The Al_Sn defect (next to 4 Ge) in SnSiGe2 [P3m1] (1 in 8) was studied in DFT-LDA, where its calculated occupied-unoccupied gap equals 0.000 eV.
Within PET-OMAD-S (machine-learned potential), LaAu [Cmcm] (remark: doubtful: it relaxed to a cell whose proportions differ from the given one's by over 8%) is found to have a V/N of 26.6 Å3/atom.